DFT results

crystal & symmetry & system & functional & result \\
\hline
Cd2Zn2S3Se & P2 & I substituting for Se, 1 in 4 & r2SCAN & lattice parameter a 8.125 Å; unit-cell parameter b 5.757 Å; unit-cell parameter c 9.088 Å; average distance from the dopant site to its 4 nearest neighbors 2.896 Å; ΔV_atom/V_atom 3.149 % \\
RbNbS3 & Cm & I substituting for S (site 3 of 4), 1 in 18 & PBEsol & lattice parameter a 9.891 Å; unit-cell parameter b 13.64 Å; unit-cell parameter c 6.171 Å; average distance from the dopant site to its 2 nearest neighbors 2.942 Å; ΔV_atom/V_atom -0.015 % \\
BaSrHfNbO6 & F-43m, #216 & - & r2SCAN & lattice parameter a 8.217 Å \\
Mg2CdZn2O5 & C2, #5 & - & r2SCAN & lattice parameter a 10.38 Å; unit-cell parameter b 4.666 Å; unit-cell parameter c 7.339 Å \\
quartz-type germanium(IV) oxide & - & point defect Ni_Ge, substitution level 1/9 & r2SCAN & lattice parameter a 4.992 Å; unit-cell parameter c 5.677 Å; average distance from the dopant site to its 4 nearest neighbors 1.788 Å; ΔV_atom/V_atom 0.186 % \\
Ti3Bi & C2, #5 & - & r2SCAN & lattice parameter a 11.95 Å; unit-cell parameter b 10.55 Å; unit-cell parameter c 5.613 Å \\
Heusler ZrCo2Al & - & point defect Hf_Zr, substitution level 1/8 & PBEsol & lattice parameter a 5.990 Å; average distance from the dopant site to its 8 nearest neighbors 2.583 Å; ΔV_atom/V_atom -0.248 % \\
PbTe3 & P4/nmm & Al substituting for Pb, 1 in 8 & r2SCAN & lattice parameter a 4.430 Å; unit-cell parameter c 13.60 Å; average distance from the dopant site to its 6 nearest neighbors 2.907 Å; ΔV_atom/V_atom -1.009 % \\
La5Ga2Sn & I4/mcm, #140 & - & r2SCAN & lattice parameter a 8.562 Å; unit-cell parameter c 13.60 Å \\
Mo3VSe8 & Pmm2, #25 & - & r²SCAN+D3(BJ) & lattice parameter a 3.304 Å; unit-cell parameter b 12.82 Å; unit-cell parameter c 5.735 Å \\
Ag2CuAl4 & R3m, #160 & - & r2SCAN & lattice parameter a 2.886 Å; unit-cell parameter c 45.22 Å \\
ZnV2O4 & I4_1/amd, #141 & point defect Mo_V, substitution level 1/8 & PBEsol & lattice parameter a 5.861 Å; unit-cell parameter c 8.356 Å; average distance from the dopant site to its 6 nearest neighbors 2.079 Å; ΔV_atom/V_atom 0.371 % \\